{"compound": "Ba2InO3Br", "space_group": "P4/nmm", "system": "-1% biaxial strain in the (001) plane", "method": "r²SCAN", "static dielectric constant": 17}
{"compound": "chalcopyrite ZnSiP2", "space_group": "I-42d", "system": "-2% uniaxial strain along [110]", "method": "r²SCAN", "static dielectric constant": 11, "experiment": "unstrained ZnSiP2 (I-42d): static permittivity = 11.2"}
{"compound": "AgGaSe2O8", "space_group": "C2/m", "system": "-2% biaxial strain in the (001) plane", "method": "GGA-PBEsol", "remark": "doubtful", "static dielectric constant": 10}
{"compound": "In3ScO6", "space_group": "R-3", "system": "on the lattice of Y3ScO6", "method": "r2SCAN+D3(BJ)", "static dielectric constant": 18}